DFT results

[HSE] Ba3P3O10Cl (space group Pca21): ΔE_f = -2.84 eV atom⁻¹
[LAK] Ba₂CuTeO₆ (space group C2/m, No. 12): ΔE_f = -2.06 eV atom⁻¹
[RPBE] wolframite-type MgMoO4 (space group P2/c): ΔE_f = -2.12 eV atom⁻¹; vs expt.: MgMoO4 (C2/m): formation enthalpy -329.9 kcal/mol (298 K)
[GGA-PBE] NaInTe2 (space group I4/mcm): ΔE_f = -0.58 eV atom⁻¹
[LAK] NaInO₂ (space group R-3m, No. 166): ΔE_f = -1.96 eV atom⁻¹
[BLYP] ErBiW₂O₉ (space group Pnma, No. 62): ΔE_f = -2.46 eV atom⁻¹
[HSE] Cs₂PdSe₈ (space group I4₁/acd, No. 142): ΔE_f = -0.58 eV atom⁻¹
[r²SCAN] magnetite (Fe₃O₄): ΔE_f = -1.65 eV atom⁻¹; vs expt.: formation enthalpy -1118.4 kJ/mol (magnetite, 298.15 K)